Calculated properties

rev-vdW-DF2 gives the band of the rock of CH3 bonded to Si (mixed with the bend of OH bonded to two Al; the highest in wavenumber of 3 such; 3 modes per cell) at the reacting site before the step O-SiMe3* + ZnEt2 → O-ZnEt* + SiMe3Et (earlier: SiMe3(NMe2) binds at O-H and loses NMe2 as HNMe2) on hydroxylated alpha-Al$_2$O$_3$ (0001) carrying 15.3 × 10¹⁴ bridging OH/cm² (computational cell 1.4 nm² in area) (remark: not checked against measurements) an absolute IR intensity A per cell (E-field perpendicular to the surface) of 15 km/mol.
DFT-PBEsol gives the band of the symmetric C-H stretch of CH3 bonded to N (6 modes per cell) at the reacting site after the step C-H* + Hf(NMe2)4 → C-Hf(NMe2)3* + HNMe2 on diamond(111), with one H on each top C atom (0.9 nm² cell) (remark: not checked against measurements; the product may have lower forms) an absolute IR intensity A per cell (E-field perpendicular to the surface) of 32 km/mol.
DFT-PBEsol gives the band of the bend of OH bonded to Ga and In (the 2nd highest in wavenumber of 3 such; one mode per cell) at the reacting site before the step O-H* + O-SiH2(NEt2)* → (O)2SiH2* + HNEt2 (earlier: SiH2(NEt2)2 binds at O-H and loses NEt2 as HNEt2) on OH-terminated amorphous InGaZnO$_4$ (6.9 OH nm⁻²) (computational cell 1.2 nm² in area) (remark: not checked against measurements; one small patch, and a learned potential made the glass; rough, from few k-points) a sum of the two in-plane components of the infrared intensity per cell of 83 km/mol.
DFT-PBEsol gives the band of the bend of NH bonded to two Si (mixed with the antisymmetric Si-N stretch of NH bonded to two Si; the higher in wavenumber of 2 such; 2 modes per cell) at the reacting site after the step Mo(CO)6 → Mo(CO)5* + CO on (0001) face of beta-Si$_3$N$_4$ carrying 6.0 NH$_2$ sites and 6.0 NH sites per nm² (computational cell 1.5 nm² in area) (remark: not checked against measurements; the product may have lower forms) an absolute IR intensity A per cell (E-field perpendicular to the surface) of 23 km/mol.
rev-vdW-DF2 predicts that the band of the skeletal bend at CH bonded to two C and Ru (mixed with the antisymmetric Ru-C stretch of CH bonded to two C and Ru; 3 modes per cell) at the reacting site after the step RuCp2 → C10H9Ru* + H* (RuCp2 dissociates at a C-H bond of a ring) on Ru(0001), with a quarter layer of O in hcp hollows (2×2) (1.0 nm² cell) (remark: not checked against measurements; the product may have lower forms) has an absolute IR intensity A per cell (E-field perpendicular to the surface) of 0.3 km/mol.
rev-vdW-DF2 gives the band of the bend of CH bonded to two C and Mg (mixed with the C-C stretch of CH bonded to two C and Mg; the highest in wavenumber of 4 such; 2 modes per cell) at the reacting site after the step O-SiMe3* + MgCp2 → O-Mg(C5H5)* + Si(C5H5)Me3 (earlier: SiMe3(NMe2) binds at O-H and loses NMe2 as HNMe2) on Q³ α-cristobalite SiO$_2$(101) surface (4.9 SiOH nm⁻²) (computational cell 1.6 nm² in area) (remark: not checked against measurements; the product may have lower forms) an absolute IR intensity A per cell (E-field perpendicular to the surface) of 1.9 km/mol.
DFT-PBEsol predicts that the band of the C-C stretch of CH3 bonded to C (mixed with the N-C stretch of CH2 bonded to C and N; the 3rd highest in wavenumber of 3 such; 2 modes per cell) at the reacting site after the step Hf(NEtMe)4 → Hf(NEtMe)3* + NEtMe* on Si(100)-p(2×2) (clean, buckled dimers) (computational cell 1.2 nm² in area) (remark: not checked against measurements; the product may have lower forms; rough, from few k-points) has a sum of the two in-plane components of the infrared intensity per cell of 74 km/mol.
rev-vdW-DF2 gives the band of the antisymmetric deformation of CH3 bonded to C (4 modes per cell) at the reacting site after the step Ru(dmbd)(CO)3 → Ru(dmbd)(CO)2* + CO* (dmbd = 2,3-dimethylbutadiene) on Mo(110) (clean) (computational cell 1.1 nm² in area) (remark: not checked against measurements; the product may have lower forms) an absolute IR intensity A per cell (E-field perpendicular to the surface) of 8.4 km/mol.
rev-vdW-DF2 gives the band of the scissor of SH2 bonded to Zn (3 modes per cell) at the reacting site before the step S-H* + SiMe3(NMe2) → S-SiMe3* + HNMe2 on sphalerite-type ZnS(110) with a 2:1 mix of molecular and dissociated (SH + H) H$_2$S, totaling one molecule per surface Zn (computational cell 1.2 nm² in area) (remark: not checked against measurements) an absolute IR intensity A per cell (E-field perpendicular to the surface) of 3.1 km/mol.
DFT-PBEsol predicts that the band of the Al-N stretch of NH2 bonded to Al (4 modes per cell) at the reacting site after the step N-H* + N-Hf(NH2)3* → (N)2Hf(NH2)2* + NH3 (earlier: HfCl4 binds at N-H and loses Cl as HCl, then NH3 replaces the grafted group's Cl with NH2, releasing HCl (three times)) on AlN(10$\bar{1}$0) with all Al on-top sites singly occupied by NH$_2$ and all N on-top sites by H (computational cell 0.9 nm² in area) (remark: not checked against measurements; the product may have lower forms; rough, from few k-points) has a sum of the two in-plane components of the infrared intensity per cell of 470 km/mol.
DFT-PBEsol gives the band of the rock of CH3 bonded to N (mixed with the antisymmetric N-C stretch of CH3 bonded to N; the 2nd highest in wavenumber of 3 such; 10 modes per cell) at the reacting site after the step Hf(NMe2)4 → Hf(NMe2)3* + NMe2* on bare GaN(10-10) (1.0 nm² cell) (remark: not checked against measurements; the product may have lower forms) an absolute IR intensity A per cell (E-field perpendicular to the surface) of 4.9 km/mol.
DFT-PBEsol predicts that the band of the O-H stretch of OH bonded to Hf (one mode per cell) at the reacting site before the step O-H* + RuCp2 → O-Ru(C5H5)* + CpH on hydroxylated monoclinic HfO2(-111), with 2.3 terminal OH and 2.3 bridging OH per nm² (1.3 nm² cell) (remark: not checked against measurements) has an absolute IR intensity A per cell (E-field perpendicular to the surface) of 8.1 km/mol.
DFT-PBEsol gives the band of the C-H stretch of CH3 bonded to N (mixed with the antisymmetric C-H stretch of CH3 bonded to N; the 2nd highest in wavenumber of 3 such; 5 modes per cell) at the reacting site after the step O-H* + Hf(NMe2)4 → O-Hf(NMe2)3* + HNMe2 on MgO(111) covered with bridging OH at 13.1 per square nanometre (computational cell 0.9 nm² in area) (remark: not checked against measurements; the product may have lower forms) an absolute IR intensity A per cell (E-field perpendicular to the surface) of 160 km/mol.
rev-vdW-DF2 gives the band of the antisymmetric deformation of CH3 bonded to N (mixed with the umbrella of CH3 bonded to N; the lower in wavenumber of 2 such; one mode per cell) at the reacting site after the step Ti(NMe2)4 → Ti(NMe2)3* + NMe2* on Ir(111) (clean) (computational cell 1.0 nm² in area) (remark: not checked against measurements; the product may have lower forms) an absolute IR intensity A per cell (E-field perpendicular to the surface) of 0.0 km/mol.
DFT-PBEsol gives the band of the Si-H stretch of SiH bonded to Ge and two Si (mixed with the Si-H stretch of SiH bonded to two Ge and Si; Si-H stretch of SiH bonded to three Ge; one mode per cell) on H-passivated Si$_{0.5}$Ge$_{0.5}$(100)-2×1 surface with one H atom per dimer atom (computational cell 1.2 nm² in area) (remark: not checked against measurements; one random arrangement of the alloy) an absolute IR intensity A per cell (E-field perpendicular to the surface) of 3.3 km/mol.
r2SCAN+rVV10 predicts that the band of the bend of GeH bonded to three Ge (8 modes per cell) at the reacting site before the step S-H* + HfCl4 → S-HfCl3* + HCl on (SH + H)/Ge(100)-(2×1) with one pair on every dimer and all pairs oriented alike along the row (computational cell 1.3 nm² in area) (remark: not checked against measurements) has an absolute IR intensity A per cell (E-field perpendicular to the surface) of 1.5 km/mol.